* γ-Y2Si2O7, B-on-Si substitution (BSi), 1 out of 8: SevenNet-l3i5 (machine-learned potential) substitution energy 3.77 eV
* RhPt2, thin film exposing the (001) face, ca. 12 Å thick, outermost platinum exchanged for nickel: PBEsol DOS near EF (about ±0.2 eV) 1.840 states/eV per atom, near-EF spin polarization -7.07 %, highest spin moment of any atom 0.734 μ_B
* Zr3NO (R-3), neutral Zr-site vacancy (VZr), supercell of 30 atoms: PBEsol DOS near EF (about ±0.4 eV) 0.503 states/eV per atom
* IrCo2Al (P4/mmm), (110)-oriented surface, film thickness 9.2 Å: PBEsol surface energy per unit area 2.73 J/m2
* Ir4Rh (R-3m): r2SCAN average volume per atom 14.1 Å3/atom
* Ba2Zn2O2SeTe (P3m1): HSE06 calculated largest spacing between adjacent energy levels near the Fermi level 1.939 eV, calculated highest occupied to lowest unoccupied eigenvalue gap 1.939 eV
* Zr3Ta2C5, (100) film, about 14 Å thick ({211} on the underlying cubic axes): HSE06 work function 4.63 eV
* Tl2ReCl6 (Fm-3m), (111)-oriented surface, film thickness 16.9 Å: HSE06 (remark: not the ground state) surface energy per unit area 0.04 J/m2
* SrFe2PAs (I4mm), neutral Fe-site vacancy (VFe), supercell of 25 atoms: r2SCAN average nearest-neighbor outward relaxation at the defect site -0.102 Å, largest displacement of a host atom 0.161 Å
* TiNbZn4 (F-43m): optB88-vdW DOS near EF (about ±0.4 eV) 0.985 states/eV per atom
* ScZrNi4Al2 (P-6m2): PET-OMat-S (machine-learned potential) modulus of rigidity (Hill average) 56.65 GPa, Hill-averaged Young's modulus 148.7 GPa, elastic stiffness constant C11 220.1 GPa, elastic stiffness constant C12 103.4 GPa, elastic stiffness constant C13 85.74 GPa, elastic stiffness constant C33 203.9 GPa
* Au2Bi3 (P6_3/mmc), neutral H interstitial defect (H_i), supercell of 30 atoms: WC DOS near EF (about ±0.4 eV) 0.368 states/eV per atom
* CsRbTlSb (Imm2), (010)-oriented surface, film thickness 6.2 Å: HSEsol conduction band minimum below the vacuum level 0.99 eV
* SrCaHgP2 (Cmc2_1), (110)-oriented surface, film thickness 12.3 Å: HSE06 calculated band gap Eg 1.32 eV
* MnAl3, thin film exposing the (100) face, ca. 9 Å thick, outermost aluminum exchanged for indium: PBEsol DOS near EF (about ±0.2 eV) 0.557 states/eV per atom, near-EF spin polarization -10.66 %, highest spin moment of any atom 2.638 μ_B
* IrCoGe4 (P4/mmm), (101)-oriented surface, film thickness 10.0 Å: HSE06 DOS near EF (about ±0.2 eV) 0.487 states/eV per atom